DFT results

DFT-HSE06 run on triclinic C₂₄H₁₈N₁₀O₁₀ in P1̄ finished: theoretical band gap = 3.18 eV
DFT-r2SCAN run on Ca2Ir3ZnAl4 in P-4m2 finished: formation energy per atom = -0.69 eV atom⁻¹
r²SCAN+U run on orthorhombic Ba₇Mn₈V₂O₁₀F₂₃ in Cmmm finished: zz component of the V electric-field-gradient tensor in its principal axis system = -2.48 ×10²¹ V/m², V-site field-gradient asymmetry parameter = 0.49, abs(CQ) for V = 3.12 MHz, V NQR frequency ν_NQR (highest line) = 0.651 MHz
r²SCAN shifted to the HSE06 gap run on orthorhombic BaPdSc₂Se₄ in Cmcm finished: refractive index for 589 nm light polarised parallel to the a-axis = 3.41, RI at 589 nm (along b) = 3.37, refractive index for 589 nm light polarised parallel to the c-axis = 3.94
DFT-r2SCAN run on CrNi5Zn4 in P4/mmm finished: shear modulus G = 77.4 GPa, Young modulus = 201 GPa, Poisson's ratio = 0.30, volumetric mass density = 8.68 g/cm³, bulk modulus of elasticity = 168 GPa, A^U = 1.8
DFT-r2SCAN run on monoclinic Cu₃Ag in C2/m finished: shortest Cu–Cu bond length = 2.49 Å, shortest Cu–Ag bond length = 2.60 Å
DFT-r2SCAN run on Y3ScSi2C in Immm finished: average Bader charge of Y = 1.70 e, average Bader charge of Sc = 1.59 e, average Bader charge of Si = -2.24 e, average Bader charge of C = -2.22 e
DFT-r2SCAN run on monoclinic Cu₃Au₄Al₂ in C2/m finished: bandgap calculated with spin–orbit coupling (SOC) = 0.00 eV
DFT-r2SCAN run on Zr2Ir2Ge in C2/c finished: Zr 4d partial density of states at the Fermi level per eV per Zr atom = 0.53, Ir 5d partial density of states at the Fermi level per eV per Ir atom = 0.31, Ge 4s partial density of states at the Fermi level per eV per Ge atom = 0.016, Ge 4p partial density of states at the Fermi level per eV per Ge atom = 0.25
DFT-r2SCAN run on monoclinic Re₂SbO₆ in C2/c finished: interband part of Im ε(ω) at a photon energy of 3 eV = 5.2, interband part of Im ε(ω) at a photon energy of 5 eV = 5.0
DFT-r2SCAN run on ZrCo4Si2 in P42/mnm finished: saturation magnetic polarisation Js = 0.77 T, degree of spin polarisation at the Fermi energy = -23 %
DFT-r2SCAN run on orthorhombic Y₆Mg₅In in Cmmm finished: ε1 at 633 nm = -1.5, dielectric loss factor ε″ at 633 nm wavelength = 18
DFT-r2SCAN run on hexagonal TbPtP in P6̄m2 finished: zz component of the P electric-field-gradient tensor in its principal axis system = -4.39 ×10²¹ V/m², P-site field-gradient asymmetry parameter = 0.00
DFT-r2SCAN run on PtGe in C2/m finished: plasma frequency = 5.67 eV, Fermi-surface rms average of vF = 8.70 ×10⁵ m/s, electrical resistivity times electron MFP = 13.9 ×10⁻¹⁶ Ω m², minimum plasma energy ħω_p = 5.35 eV, plasma frequency along the direction where it is highest = 5.86 eV, resistivity × MFP along the best axis = 13.0 ×10⁻¹⁶ Ω m²
DFT-r2SCAN run on monoclinic SrLa₅F₁₇ in Cm finished: formation energy per atom = -4.45 eV atom⁻¹
r²SCAN+rVV10 run on monoclinic SrHg₂Cl₆ in C2/m finished: hole effective mass mh* at 4° from [100] = 0.62 mₑ, hole effective mass along [010] = 2.3 mₑ, hole effective mass at 4° from the normal to the ab plane = 6.5 mₑ